Computed values

According to vdW-DF3-opt1, the (110) surface of Au3Sn2Sb2 [C2/m] (4.0 Å film) (remark: doubtful: it includes the strain energy of another functional's geometry) has a γ_surf of 0.64 J m-2.